DFT results

formula & symmetry & functional & remark & ΔH_mix relative to Zn5S2SeTe2 (Cm) and Mg5S2SeTe2 (Cm) [meV per atom] \\
\hline
Mg4ZnS2SeTe2 & Cm & HSE06 & doubtful: it includes the strain energy of another functional's geometry & 22.33 \\